Calculated properties

compound  case  functional  remark  energy relative to the wurtzite phase [meV per formula unit]
zinc and tungsten co-doped zinc blende GaN, 12.5 at.% Zn and 4.17 at.% W on the cation sublattice  stress-free, one quasi-random Ga40Zn6W2N48 cell  HSE06 on r²SCAN+rVV10 geometries  not checked against measurements  9.9